DFT results

compound & space group & case & theory & remark & result \\
\hline
Cr$_5$Se$_8$ & C2/m & - & r2SCAN meta-GGA & - & width of the photon-energy interval showing hyperbolic behaviour 0.00 eV; C* (CIE L*C*h) 3; CIELAB L* 65; a* value 1; b* (yellowness/blueness) -3; lowest principal plasma energy 1.69 eV \\
PtIn$_6$Ge$_2$O$_9$ & Fm-3m & - & Kwant, on bands from HSE06 with spin-orbit coupling & - & tunnelling current at a reverse bias of 0.3 V -3.6 log₁₀ of A/cm² \\
Li$_3$V$_2$(HPO$_4$)$_2$(PO$_4$)$_2$ & P1 & - & r²SCAN+U & the magnetic order is undecided & maximum on-site magnetic moment 1.53 Bohr magnetons; magnetization 0.13 T; energetic preference for ferromagnetism over the lowest-lying alternative ordering 1 meV per magnetic atom \\
CuNiMnO$_4$ & Imma & - & r²SCANh & - & maximum on-site magnetic moment 2.61 Bohr magnetons; magnetization 0.66 T \\
CuCo$_2$(PO$_4$)$_2$ & P2$_1$/c & - & r²SCAN+U & - & formation enthalpy -1.9 eV atom⁻¹ \\
MgHgSnSiP$_4$ & I-4 & - & r²SCANh & - & formation enthalpy -0.3 eV atom⁻¹ \\
NaCl-type strontium monoxide & - & - & r2SCAN meta-GGA & - & 1/α at 30.4 nm (TDDFT) 21.9 nm; 1/α at 58.4 nm (TDDFT) 11.5 nm; 30.4 nm reflectivity calculated with time-dependent DFT 2.04 %; 58.4 nm reflectivity calculated with time-dependent DFT 4.19 % \\
Rb$_5$CuO$_2$S & P4/mmm & - & HSE06 with spin-orbit coupling, on the junction's k-mesh & - & calculated band gap of the junction material with spin-orbit coupling 2.33 eV \\
Pm$_2$Mg$_3$Hg$_3$ & R3m & - & r2SCAN meta-GGA & - & atomic volume 24 Å^3/atom \\
AgS & C2/m & - & r²SCAN+rVV10 & - & net magnetization 0.0 Bohr magnetons per atom \\
AgAl3As2Te2 & P-4m2 & - & DD-RSH-CAM with spin-orbit coupling & - & calculated electronic band gap 1.7 eV \\
ZnWN$_2$ & P6$_3$/mmc & - & r2SCAN meta-GGA & - & mass density 11.71 g cm⁻³; E$_{compound}$ − E$_{competing}$ phases 35 meV atom⁻¹; atomization energy per atom 5.17 eV atom⁻¹ \\
Na3BiO4 & P2/c & - & Boltzmann equation in the hybrid HSE06 & - & proportion of lattice thermal conductivity due to interband phonon tunnelling at 300 K (Boltzmann transport, HSE06) 12.37 %; κ$_{lat}$ anisotropy (most conductive over least conductive direction) at T = 300 K in HSE06 1.48; HSE06 lattice thermal conductivity along the least conductive direction at 300 K 2.03 W/m-K; mean fractional phonon linewidth ⟨Γ/ω⟩ at T = 300 K from HSE06 3.5 %; direction-averaged lattice thermal conductivity κ$_{lat}$ at 300 K from the HSE06 phonon BTE 2.51 W/m-K \\
Sc4GeS3 & Cmmm & - & r2SCAN meta-GGA & - & modulus of elasticity in shear 65 GPa; E 159 GPa \\
LaGeH & Cmcm & - & r2SCAN meta-GGA & - & K$_0$ 71 GPa \\
AuIrTe$_4$ & P2/m & - & r2SCAN meta-GGA & - & luminous transmittance in daylight (10 nm film) 20 %; localized surface plasmon resonance quality factor −ε$_1$/ε$_2$ at 633 nm 0.00; reflectance R at λ = 633 nm 53 %; polarization-dependent reflectance difference (633 nm) 7 points \\
SrLu2O4 & Pnma & (001) surface & r2SCAN meta-GGA & - & ionization energy 5.0 eV \\
La$_2$ZnO$_4$ & Cmce & - & HSE06 hybrid DFT & - & calculated E$_g$ (direct) 3.28 eV \\
K$_2$Ga$_2$Sb$_2$O$_7$ & P-3m1 & - & r2SCAN meta-GGA & - & modulus of elasticity in shear 22 GPa; E 57 GPa \\
LiNbO3-type magnesium titanium trioxide & - & temperature: 300, mass of: Ti, mass: 163.6 & Boltzmann equation in r²SCAN, with Ti's mass set to 163.6 & - & directionally averaged κ$_L$ at 300 K from the r2SCAN phonon BTE with one element's mass altered 10.81 W/m-K; largest eigenvalue of κ$_{lat}$ (r2SCAN, phonon BTE, T = 300 K, one element's mass altered) 11.60 W/m-K; lattice thermal conductivity along the least conductive direction at 300 K (BTE, r2SCAN, one element's atomic mass modified) 10.42 W/m-K; lattice thermal conductivity anisotropy κ$_{max}$/κ$_{min}$ at 300 K with one element's mass changed (BTE, r2SCAN) 1.11; isotopically pure average lattice thermal conductivity at 300 K (r2SCAN, BTE, one element's mass changed) 11.04 W/m-K; mean phonon Γ/ω at 300 K (r2SCAN BTE, atomic mass of one species altered) 1.45 % \\
Au2S3 & Fdd2 & - & r²SCAN+rVV10 & - & net magnetization 0.0 Bohr magnetons per atom \\
AcGaN & R-3m & - & r²SCAN+rVV10 & - & net magnetization 0.0 Bohr magnetons per atom \\
BaSrMgWO6 & F-43m & - & HSE06 hybrid DFT & - & calculated electronic band gap 4.3 eV \\
TiMoN2 & Pmmn & - & r2SCAN meta-GGA & - & κ-weighted median phonon MFP (r2SCAN, BTE, 300 K) 104.9 nm; fractional four-phonon contribution to the inverse lifetime of heat-carrying phonons at 300 K from Boltzmann transport theory at the r2SCAN level 2.0 % \\